{"formula": "orthorhombic TaCoB", "sg": "Pnma", "xc": "r²SCAN", "remark": "the magnetic order is undecided", "magnetic moment [μ_B/atom]": 0.14}
{"formula": "hexagonal MgGaSe2Br", "sg": "P63mc", "xc": "r2SCAN+rVV10", "ΔEf [eV per atom]": -1.15}
{"formula": "cubic CaNi3Mn4O12", "sg": "Im-3", "xc": "r²SCAN", "ΔEf [eV per atom]": -1.88}
{"formula": "trigonal TlFe(SeO4)2", "sg": "P-3", "xc": "r²SCAN", "ΔEf [eV per atom]": -0.95}
{"formula": "Ta2CoB2", "sg": "Immm", "xc": "PBE", "crystallographic density Dx [g/cm^3]": 13.26, "ΔE vs. competing phases [meV atom⁻¹]": 9, "cohesive energy (E_coh) [eV per atom]": 7.45, "total DOS at the Fermi energy [per eV per atom]": 0.54}
{"formula": "TlCl", "sg": "Immm", "xc": "r2SCAN+rVV10", "calculated VBM–CBM gap [eV]": 2.30, "measured": "TlCl (CsCl structure, Pm-3m): band gap 3.25 eV (4.2 K, indirect, X6+ to R6-)"}
{"formula": "monoclinic (C12H8Cl)Cl", "sg": "P21", "xc": "r2SCAN+D4", "mean atomic volume [Å³ per atom]": 11.0}
{"formula": "hexagonal Sc6BeSbP", "sg": "P-6", "xc": "r²SCAN", "mean atomic volume [Å³ per atom]": 20.6}
{"formula": "hexagonal MgCr2Be3", "sg": "P63/mmc", "xc": "r²SCAN", "bulk modulus [GPa]": 92}
{"formula": "monoclinic BiMnSe2I", "sg": "C2/m", "xc": "r²SCAN", "maximum on-site magnetic moment [μB]": 4.44, "Js [T]": 0.00, "magnetic energy difference ΔE = E_other − EFM (lowest-energy other order) [meV per magnetic atom]": -21}
{"formula": "tetragonal BaAg2In2", "sg": "I4/mmm", "xc": "PBE", "ΔEf [eV per atom]": -0.30}
{"formula": "tetragonal potassium hexafluorophosphate", "sg": "I4/m", "xc": "r2SCAN0", "magnetic moment [μ_B/atom]": 0.00}